Calculated properties

r2SCAN+rVV10 and r2SCAN predicts that Ag2CdSiSe4 [I-42m] has a maximum thickness-shear-mode (TSM) coupling coefficient k² of 3.8 %, a maximum effective transverse piezoelectric stress constant of a clamped thin film of 0.30 C/m2 and a maximum energy harvesting figure of merit of 1.0 GPa.

r2SCAN+U and HSE06 predicts that SrFeRhO6 [P312] has a maximum thickness-shear-mode (TSM) coupling coefficient k² of 0.5 %, a maximum effective transverse piezoelectric stress constant of a clamped thin film of 0.32 C/m2 and a maximum energy harvesting figure of merit of 0.55 GPa.